{"formula": "AgBiSTe", "sg": "R3m", "xc": "LDA", "remark": "without LO-TO splitting", "highest phonon wavenumber at q = 0 (without LO–TO splitting) [cm^-1]": 182}
{"formula": "BaPbO3", "sg": "C2/m", "xc": "PBEsol", "remark": "without LO-TO splitting", "highest phonon wavenumber at q = 0 (without LO–TO splitting) [cm^-1]": 541}
{"formula": "HfPtPdCu", "sg": "I4̄m2", "xc": "HSE06", "min. optical phonon freq. at Γ (imag. as negative) [cm^-1]": 123.2}
{"formula": "CdHg₅Te₆", "sg": "P3m1", "case": "[0001] axis strained by +1.6%, remaining dimensions unchanged", "xc": "PBEsol", "E_strain [meV/atom]": 1.866, "longitudinal stress in uniaxial tension (+) or compression (−) [GPa]": 1.082}
{"formula": "AlB₂N₃", "sg": "Imm2", "case": "uniaxially strained by -0.5% along [010]", "xc": "HSE06+BSE", "BSE refractive index at 589 nm": 2.162}
{"formula": "zinc-blende ZnSe", "sg": "F-43m", "case": "-2% biaxial strain in the (110) plane", "experiment": "unstrained ZnSe (F-43m): band gap 2.67 eV (300 K, direct)", "xc": "revPBE0", "calculated electronic band gap [eV]": 3.18}
{"formula": "La5LiS8", "sg": "I-4", "xc": "HSE06", "calculated electronic band gap [eV]": 2.80}
{"formula": "AgCdI₃", "sg": "C2/m", "xc": "PBEsol", "arithmetic mean of the Voigt and Reuss shear moduli [GPa]": 5.66, "Young's modulus E in the Hill approximation [GPa]": 15.06, "Γ-point frequency of the computational cell's topmost phonon branch [cm^-1]": 152.1, "Poisson's ratio (Voigt–Reuss–Hill average)": 0.331, "polycrystalline P-wave velocity [km/s]": 1.968, "shear sound speed (polycrystalline) [km/s]": 0.989}
{"formula": "NaRhF₆", "sg": "R3̄", "case": "-2.4% (0001) biaxial strain", "xc": "MS0", "D(E) averaged from about 0.2 eV below to about 0.2 eV above E_F [states/eV per atom]": 0.612, "spin polarization near E_F [%]": -100, "maximum local spin moment [μ_B]": 1.197}
{"formula": "In2Ga2AlAs5", "sg": "Imm2", "xc": "r2SCAN", "E_f [eV atom⁻¹]": -0.45}
{"formula": "chalcopyrite cadmium tin arsenide", "case": "-1% (100) biaxial strain", "xc": "PBEsol", "remark": "without LO-TO splitting", "highest phonon wavenumber at q = 0 (without LO–TO splitting) [cm^-1]": 225}
{"formula": "Pd₅SnSe₂", "sg": "I4/mmm", "case": "+3% biaxial (001) strain at constant perpendicular cell length", "xc": "r2SCAN+D3(BJ)", "min. optical phonon freq. at Γ (imag. as negative) [cm^-1]": 66.15}
{"formula": "In3RhGa2", "sg": "Immm", "xc": "MS-PBEl", "E_f [eV atom⁻¹]": -0.16}
{"formula": "InIBr2", "sg": "Cm", "xc": "MACE-MPA-0+D3(BJ) (machine-learned potential)", "E_f [eV atom⁻¹]": -1.05}
{"formula": "La₃Ag₂Al", "sg": "P3̄m1", "xc": "PET-OMAD-S (machine-learned potential)", "remark": "without LO-TO splitting", "highest phonon wavenumber at q = 0 (without LO–TO splitting) [cm^-1]": 199}
{"formula": "C16 Zr₂Ni", "sg": "I4/mcm", "xc": "HSE06", "min. optical phonon freq. at Γ (imag. as negative) [cm^-1]": 122.8}
{"formula": "CaAgCuSi₂", "sg": "I4̄m2", "case": "external pressure of 1.5 GPa", "xc": "PET-MAD-S 1.6 (machine-learned potential)", "min. optical phonon freq. at Γ (imag. as negative) [cm^-1]": 106.3}
{"formula": "TaIrPtZn", "sg": "I4̄m2", "xc": "r2SCAN", "lattice constant a [Å]": 3.991, "lattice constant c [Å]": 7.523, "mass density [g/cm^3]": 17.56, "mean nearest-neighbour (NN) spacing [Å]": 2.742, "average distance from Ir to its 12 nearest neighbors [Å]": 2.769}
{"formula": "Sr₂Pt₃Sn", "sg": "R3̄m", "xc": "PET-OMat-S (machine-learned potential)", "remark": "without LO-TO splitting", "highest phonon wavenumber at q = 0 (without LO–TO splitting) [cm^-1]": 187}
{"formula": "double perovskite LiLa₂NbO₆", "case": "+1% (001) biaxial strain", "xc": "HISS", "calculated electronic band gap [eV]": 5.79}
{"formula": "LiMgSeI", "sg": "R3m", "xc": "r2SCAN-L", "E_f [eV atom⁻¹]": -1.37}
{"formula": "SrCaAu₂Ga₂", "sg": "P3̄m1", "case": "uniaxially strained by -0.75% along [11̄00]", "xc": "PBEsol", "remark": "without LO-TO splitting", "highest phonon wavenumber at q = 0 (without LO–TO splitting) [cm^-1]": 211}
{"formula": "Tl2SCl6", "sg": "Fm-3m", "xc": "HSE06", "E_f [eV atom⁻¹]": -0.53}
{"formula": "Rh₇Ga", "sg": "Fm3̄m", "xc": "HSEsol", "calculated electronic band gap [eV]": 0.00}
{"formula": "LiAgPb₂I₆", "sg": "R3", "xc": "HSE06", "mean atomic volume [A^3/atom]": 38.4}
{"formula": "ScTiN₂", "sg": "R3̄m", "xc": "r2SCAN", "E_f [eV atom⁻¹]": -2.08}
{"formula": "Ba3CaTa2O9", "sg": "P-3m1", "xc": "PBEsol", "calculated electronic band gap [eV]": 3.32}
{"formula": "TaPb2CGe2", "sg": "I-4m2", "xc": "HSE06", "mean atomic volume [A^3/atom]": 22.7}
{"formula": "BaAl2PtSi", "sg": "I4mm", "xc": "optB86b-vdW", "mean atomic volume [A^3/atom]": 20.9}
{"formula": "HfNb₃CN₂", "sg": "Imm2", "xc": "PBEsol", "ρ(300 K) [μΩ·cm]": 34.8}
{"formula": "BaAuZn₂Ga", "sg": "Imm2", "xc": "PBEsol", "remark": "without LO-TO splitting", "highest phonon wavenumber at q = 0 (without LO–TO splitting) [cm^-1]": 176}
{"formula": "MoAu2Cu", "sg": "P4mm", "xc": "SevenNet-l3i5 (machine-learned potential)", "remark": "without LO-TO splitting", "highest phonon wavenumber at q = 0 (without LO–TO splitting) [cm^-1]": 218}